Formula & Symmetry & System & Functional & Remark & ¹⁷⁷Hf principal hyperfine coupling constant (smallest in magnitude) [MHz] & Hafnium-177 hyperfine interaction tensor eigenvalue with the middle absolute value [MHz] & Largest-magnitude principal value of the ¹⁷⁷Hf hyperfine tensor [MHz] \\
\hline
monoclinic HfO2 & P21/c & Sn on Hf's site next to interstitial Cu, charge +2, spin 1/2, about C1 symmetry, nucleus: Hf with 7 O at 2.04 to 2.23 Å and 1 Cu at 2.56 Å, 2.56 Å from the atom with the most spin & HSE & hardly checked against measurements for such a metal; the isotropic part lacks core polarization & -4.91 & -5.27 & -6.02 \\